Simulation summary

Fe3Al3O6(BO3)2 in P21/m by DFT (r2SCAN) => computed bandgap energy 1.82 eV
LaTiO<sub>3</sub> in R-3c, No. 167 by r2SCAN+U => computed bandgap energy 1.11 eV [experiment: LaTiO3 (orthorhombic perovskite, Pbnm, Pnma): band gap 0.2 eV]
Ba2CoTiO6 in P-3m1 by r2SCAN+U => computed bandgap energy 1.77 eV
K<sub>2</sub>Al<sub>2</sub>As<sub>2</sub>O<sub>7</sub> in R-3m, No. 166 by hybrid DFT (HSE06) => computed bandgap energy 5.81 eV